DFT results

Within r2SCAN+rVV10, the etch step *ReO2 + *O → ReO3(g) (the Re is an adatom, and takes O from the terrace) on (0001) surface of rhenium carrying 8.6 O per nm² on the terrace (periodic surface cell, 1.05 nm² in area) (remark: not checked against measurements; a higher saddle may lie on the way) is found to have an activation barrier of 1.34 eV and a transition-state energy relative to the adsorbed products of 0.49 eV.
The reaction GeH2(g) → GeH2* (addition to dangling bonds; the Ge atom bridges the two sites) at the two atoms of one dimer (bare Ge and bare Ge) on 2×1-reconstructed clean Ge(001) (slab model with a 2.56 nm² lateral cell) was studied in r2SCAN+rVV10 (remark: this method missed its lab check on barriers; no saddle was found), where its E_a (relative to the path's starting point) equals 0.00 eV.